Calculated properties

| Crystal | Space group | System | Method | Remark | Result |
|---|---|---|---|---|---|
| non-crystalline In-Ga oxide of metal composition In:Ga = 3:1 | - | In atom (bonded to 6 O at 2.10 to 2.32 Å), quenched structure 6, no defects | DFT-r2SCAN | such values missed their lab check, which had only other elements; a learned potential made the glass | quadrupole coupling C_Q of ¹¹⁵In 229 MHz; field-gradient asymmetry η 0.55 |
| 1 ML H(fcc)/Ru(0001) | - | C atom (bonded to 3 H and C; one of 6 alike) of intact adsorbed SiH2(NHtBu)2, 0.63 nm⁻² coverage | r2SCAN ΔSCF on r2SCAN+rVV10 geometries | not checked against measurements; at best metastable, as a reacted form is lower; the hole is probably overscreened in this small cell; a charge-transfer final state, so the main line may lie higher | core-level C 1s binding-energy shift (relative to C bonded to 3 H and C in gaseous SiH2(NHtBu)2, after adding the adsorbate-free surface's work function) -0.28 eV; final-state (screening) part of the C 1s shift (relative to C bonded to 3 H and C in gaseous SiH2(NHtBu)2, after adding the adsorbate-free surface's work function) -1.17 eV |
| tetragonal TiAl3 | I4/mmm, #139 | Bi diffusing by the vacancy mechanism, substituting for Al, as a complex with a vacant Al site | DFT-r2SCAN | - | magnetic moment of Bi (at the transition state) 0 μB; relaxation volume (at the transition state) 9.3 Å³; shortest Bi-Al distance (at the transition state) 2.82 Å; shortest Bi-Ti distance (at the transition state) 2.85 Å |
| amorphous indium gallium zinc oxide with an atomic ratio of In:Ga:Zn = 3:1:2 | - | O atom (neighbours Ga at 1.89 Å (which has 4 O), Zn at 1.95 Å (4 O), Ga at 1.95 Å (5 O); 2.87 Å from the defect) at an O vacancy (charge +2; the missing O was bonded to 1 In, 1 Ga and 2 Zn; nearest metals Zn at 2.6 Å, Zn at 2.9 Å, Ga at 3.1 Å, In at 3.1 Å and In at 3.4 Å), 1 eV broadening, energies calibrated against the measured ZnO peak | r2SCAN with a full core hole | not checked against measurements; a learned potential made the glass; includes a lasting rearrangement of the glass | peak cross-section of the O K-edge absorption (1st of 3 peaks) 1.27 Mb; peak cross-section of the O K-edge absorption (2nd of 3 peaks) 0.80 Mb; peak cross-section of the O K-edge absorption (3rd of 3 peaks) 0.44 Mb |